{"compound": "Ti2MoZn", "space_group": "Fm-3m", "method": "r2SCAN", "elastic constant (C11) [GPa]": 208, "elastic constant (C12) [GPa]": 129, "elastic constant (C44) [GPa]": 57.7}
{"compound": "Mn₂RaO₃", "space_group": "Immm", "method": "HSE06", "computed least direct gap [eV]": 2.80, "computed band gap with spin-orbit coupling [eV]": 2.53}
{"compound": "Ga₄Y₂Ba₆O₁₅", "space_group": "P2/c", "method": "r2SCAN", "distance to the next valence band [eV]": 0.00}
{"compound": "CuNaKP₂O₇", "space_group": "P2₁/c", "method": "r²SCAN+U", "electrons per atom (filled shells, O 2p)": 5.1, "band centre from the valence band top (filled shells, O 2p) [eV]": -2.79}
{"compound": "Au₂Pt₃Sr", "space_group": "P6/mmm", "method": "r2SCAN", "mean Bader basin volume (Sr) [Å³]": 17.6, "mean Bader basin volume (Pt) [Å³]": 20.6, "mean Bader basin volume (Au) [Å³]": 19.2}
{"compound": "orthorhombic W₃Al₂O₁₂", "method": "r2SCAN", "bulk over shear modulus": 1.30, "longitudinal sound speed [km/s]": 4.70, "transverse sound speed [km/s]": 2.90, "mean sound speed [km/s]": 3.20, "Debye temperature [K]": 383, "minimum lattice thermal conductivity [W/(m K)]": 0.94}
{"compound": "Rh₄Ni₅V₄", "space_group": "I4/m", "method": "r2SCAN", "reflectance (450 nm) [%]": 69, "reflectance (550 nm) [%]": 68, "reflectance (633 nm) [%]": 66, "reflectance (650 nm) [%]": 66}
{"compound": "BiCu3O4", "space_group": "Pm-3n", "method": "r2SCAN", "sizes of spin moments (with spin-orbit coupling, Cu) [μB]": 0.38}
{"compound": "Ca2MnN3", "space_group": "P-1", "method": "r2SCAN", "net moment [μB/atom]": 0.00}
{"compound": "Ba₈P₅H", "space_group": "I4̄", "method": "r²SCAN+rVV10", "electron mass (in the ab plane) [m_e]": 1.4, "electron mass (along c) [m_e]": 1.8}
{"compound": "Ba₃GeS₅", "space_group": "Pnma", "method": "r²SCAN+rVV10 shifted to the HSE06 gap", "refractive index at 589 nm (along a)": 2.35, "refractive index at 589 nm (along b)": 2.33, "refractive index at 589 nm (along c)": 2.30}
{"compound": "Y₄CBiSb", "space_group": "Cmcm", "method": "r²SCAN+rVV10", "computed band gap [eV]": 0.00}
{"compound": "Mn2UPuO8", "space_group": "Cmmm", "method": "r²SCAN+U", "nearest neighbours (Mn–O) [Å]": 1.95, "nearest neighbours (U–O) [Å]": 1.98, "nearest neighbours (Pu–O) [Å]": 1.99}
{"compound": "C₅H₇N₅O₆", "space_group": "P1̄", "method": "r²SCAN+rVV10", "distance to the next valence band [eV]": 0.03}
{"compound": "C9H13ClO4", "space_group": "P21", "method": "HSE06", "computed least direct gap [eV]": 5.31, "computed band gap with spin-orbit coupling [eV]": 5.18}
{"compound": "AlCu₂CaSi", "space_group": "Imm2", "method": "r2SCAN", "states at the Fermi level [per eV per atom]": 0.37}
{"compound": "KMgVBr6", "space_group": "C2/c", "method": "r²SCAN+U+rVV10 shifted to the HSE06 gap", "refractive index at long wavelengths": 1.82, "electronic permittivity": 3.33, "refractive index at 589 nm": 1.89, "birefringence at long wavelengths": 0.032, "birefringence at 589 nm": 0.050, "onset of direct absorption at 1 per μm [eV]": 2.71}
{"compound": "AlLa₂SrO", "space_group": "P4/mmm", "method": "r²SCAN+rVV10", "electrons per atom (filled shells, La 5d)": 2.1, "band centre from the Fermi level (filled shells, La 5d) [eV]": -1.80, "electrons per atom (filled shells, La 4f)": 0.1, "band centre from the Fermi level (filled shells, La 4f) [eV]": -2.53, "electrons per atom (filled shells, Al 3p)": 2.6, "band centre from the Fermi level (filled shells, Al 3p) [eV]": -1.20}
{"compound": "Re₃Rb₂S₆", "space_group": "C2/c", "method": "r2SCAN", "computed least direct gap with spin-orbit coupling [eV]": 1.59}
{"compound": "Cs2Cd3ScF12", "space_group": "R-3m", "method": "r2SCAN", "electrons per atom (filled shells, Cs 5p)": 6.0, "band centre from the Fermi level (filled shells, Cs 5p) [eV]": -5.30, "electrons per atom (filled shells, Cd 4d)": 9.9, "band centre from the Fermi level (filled shells, Cd 4d) [eV]": -5.07, "electrons per atom (filled shells, Sc 3d)": 1.0, "band centre from the Fermi level (filled shells, Sc 3d) [eV]": -2.47}
{"compound": "PdRhCo", "space_group": "Cmcm", "method": "r2SCAN", "electrons per atom (filled shells, Co 3d)": 7.6, "band centre from the Fermi level (filled shells, Co 3d) [eV]": -3.01, "electrons per atom (filled shells, Rh 4d)": 8.3, "band centre from the Fermi level (filled shells, Rh 4d) [eV]": -2.71, "electrons per atom (filled shells, Pd 4d)": 9.3, "band centre from the Fermi level (filled shells, Pd 4d) [eV]": -2.83}
{"compound": "Li2TmScSe4", "space_group": "P2/m", "method": "r2SCAN", "mean Bader basin volume (Li) [Å³]": 4.0, "mean Bader basin volume (Tm) [Å³]": 14.7, "mean Bader basin volume (Sc) [Å³]": 10.8, "mean Bader basin volume (Se) [Å³]": 34.7}
{"compound": "orthorhombic Sb₂Se₃", "space_group": "Pnma", "method": "r²SCAN+rVV10 shifted to the HSE06 gap", "refractive index at long wavelengths": 3.89, "electronic permittivity": 15.1, "refractive index at 589 nm": 5.36, "birefringence at long wavelengths": 0.682, "birefringence at 589 nm": 1.696, "onset of direct absorption at 1 per μm [eV]": 1.50, "experiment": "refractive index 4.05 (at 1550 nm, crystalline state, ellipsometry), electronic permittivity 13.7 (in the basal plane)"}
{"compound": "VSnCrO₆", "space_group": "P4₂nm", "method": "r²SCAN+U", "hole mass (in the ab plane) [m_e]": 4.0, "hole mass (along c) [m_e]": 17}